DFT results

Fe7Al2 [P-3m1] by rev-vdW-DF2 → electronic DOS in a window of about ±0.2 eV centered on the Fermi energy 0.844 states/eV per atom, degree of spin polarisation around E$_{F}$ -21.76 %, highest spin moment of any atom 2.358 μ_B
Ti$_{4}$Zn [I4/mmm], under biaxial strain of +2.4% in the (100) plane by HSEsol → electronic DOS in a window of about ±0.2 eV centered on the Fermi energy 0.804 states/eV per atom, E(ε) − E(0) 15.21 meV atom⁻¹, ⟨σ$_{∥}$⟩ (tension positive) 5.921 GPa
CaNiF$_{6}$ [R$\bar{3}$], +3% uniaxial deformation along [1$\bar{1}$00] by PET-MAD-S 1.6+D3(BJ) (machine-learned potential) → V/N 12.9 Å³/atom
Ir$_{3}$RhIn$_{4}$ [Im$\bar{3}$m] by hybrid DFT (HSE06) → theoretical bandgap energy 0.00 eV